DFT results

HSE06 gives tetragonal WNb2Ge2 (P4/mbm, #127) a calculated VBM–CBM gap of 0.00 eV.
MACE-MPA-0 (machine-learned potential) gives Mo_V (next to 4 Co, 6 Ga and 4 V) in rhombohedral Ga2Co2V3 (R-3m, #166) (1 of 12 replaced) a substitutional energy of 0.33 eV.
HSE06 predicts that a (010)-oriented surface of orthorhombic InCuAg4 (Amm2, #38) (8.8 Å slab) (remark: doubtful) has a D(E) averaged from about 0.2 eV below to about 0.2 eV above E_F of 0.323 states/eV per atom.
rSCAN gives neutral Al_Ga (site 1 of 2) in monoclinic AlGa2P3 (Cc, #9) (48-atom supercell, elemental reference states) (remark: doubtful: it includes the strain energy of another functional's geometry) an energy of formation of -0.52 eV.
PBEsol predicts that neutral v_As (site 5 of 7) in rhombohedral Al4In4PAs7 (R3m, #160) (48-atom supercell, elemental reference states) (remark: doubtful) has an energy of formation of 2.28 eV.
r2SCAN predicts that Ir_Co in full-Heusler AlFeCo2 (1 of 16 replaced) has a D(E) averaged from about 0.4 eV below to about 0.4 eV above E_F of 0.341 states/eV per atom, a spin polarization P close to the Fermi level of 7.33 %, a total spin moment per cell of 40.12 μ_B and a maximum local spin moment of 2.990 μ_B.
PBEsol predicts that the (110) surface of Ti8Ir2Ga (C2/m) (4.1 Å film) has a D(E) averaged from about 0.2 eV below to about 0.2 eV above E_F of 1.311 states/eV per atom.
r2SCAN predicts that Cu_Sn in chalcopyrite-type SnZnSb2 (1 of 8 replaced) has a substitutional energy of 1.26 eV.
r²SCAN+D3(BJ) predicts that a sheet of ZnS2C2O6F6 (R-3) (1 layer) has an energy of cleavage of 0.12 J m⁻².
SOGGA predicts that monoclinic Pt4Zr3Si4 (C2/m, #12) has a D(E) averaged from about 0.4 eV below to about 0.4 eV above E_F of 0.347 states/eV per atom.
DSH gives CaB2N4H16 (C2/m) a calculated widest gap in the density of states around E_F of 9.419 eV and a calculated HOMO-LUMO energy gap ΔE_HL of 9.419 eV.
r2SCAN predicts that cubic Hg4Ni (Im-3m, #229) has a D(E) averaged from about 0.4 eV below to about 0.4 eV above E_F of 0.271 states/eV per atom.